We ran r2SCAN with spin–orbit coupling on electrons in CaO2 [I4/mmm] and found that its Seebeck coefficient at 300 K (doping 1e+18 per cm³) is -648 μV/K, its Seebeck coefficient at 300 K (doping 1e+19 per cm³) is -451 μV/K, its Seebeck coefficient at 300 K (doping 1e+20 per cm³) is -260 μV/K and its Seebeck coefficient at 300 K (doping 1e+21 per cm³) is -114 μV/K.
When free carriers (electrons) in BaCuAs [P6₃/mmc] is calculated with r2SCAN with spin–orbit coupling (remark: The undoped crystal's own electrons and holes change the coefficient by 10 μV/K or more up to 10²⁰ per cm³ at 300 K, up to 10²⁰ at 600 K and up to 10²¹ at 900 K, and the second set's often at heavier doping and lower temperature too. Those values, of which some even have their sign reversed, hang on the overlap, and on giving electrons and holes the same relaxation time. r2SCAN can close a real gap. HSE06 gives these bands a gap of 0.10 eV), the Seebeck coefficient at 300 K (doping 1e+18 per cm³) is -2 μV/K, the Seebeck coefficient at 300 K (doping 1e+19 per cm³) is -4 μV/K, the Seebeck coefficient at 300 K (doping 1e+20 per cm³) is -18 μV/K and the Seebeck coefficient at 300 K (doping 1e+21 per cm³) is -30 μV/K.
We ran HSE06 with spin–orbit coupling on holes in Rb₂CaH₄ [I4/mmm] and found that its Seebeck coefficient at 300 K (doping 1e+18 per cm³) is 713 μV/K, its Seebeck coefficient at 300 K (doping 1e+19 per cm³) is 515 μV/K, its Seebeck coefficient at 300 K (doping 1e+20 per cm³) is 317 μV/K and its Seebeck coefficient at 300 K (doping 1e+21 per cm³) is 124 μV/K.
We ran HSE06 with spin–orbit coupling on electrons in Cs2LiY(BH4)6 [Fm-3] and found that its Seebeck coefficient at 300 K (doping 1e+18 per cm³) is -671 μV/K, its Seebeck coefficient at 300 K (doping 1e+19 per cm³) is -474 μV/K, its Seebeck coefficient at 300 K (doping 1e+20 per cm³) is -280 μV/K and its Seebeck coefficient at 300 K (doping 1e+21 per cm³) is -108 μV/K.
We ran HSE06 with spin–orbit coupling on free carriers (electrons) in CaLu₂O₄ [Pnma] and found that its Seebeck coefficient at 300 K (doping 1e+18 per cm³) is -468 μV/K, its Seebeck coefficient at 300 K (doping 1e+19 per cm³) is -273 μV/K, its Seebeck coefficient at 300 K (doping 1e+20 per cm³) is -106 μV/K and its Seebeck coefficient at 300 K (doping 1e+21 per cm³) is -26 μV/K.
We ran HSE06 with spin–orbit coupling on free carriers (electrons) in CdIn₄Sb₄Se [R3m] and found that its Seebeck coefficient at 300 K (doping 1e+18 per cm³) is -88 μV/K and its Seebeck coefficient at 300 K (doping 1e+19 per cm³) is -39 μV/K.
We ran HSE06 with spin–orbit coupling on electrons in KLaS2 [R-3m] and found that its Seebeck coefficient at 300 K (doping 1e+18 per cm³) is -546 μV/K, its Seebeck coefficient at 300 K (doping 1e+19 per cm³) is -349 μV/K, its Seebeck coefficient at 300 K (doping 1e+20 per cm³) is -163 μV/K and its Seebeck coefficient at 300 K (doping 1e+21 per cm³) is -45 μV/K.
We ran r2SCAN with spin–orbit coupling on electrons in Mg2GeO4 [Pnma] and found that its Seebeck coefficient at 300 K (doping 1e+18 per cm³) is -375 μV/K, its Seebeck coefficient at 300 K (doping 1e+19 per cm³) is -188 μV/K and its Seebeck coefficient at 300 K (doping 1e+20 per cm³) is -56 μV/K.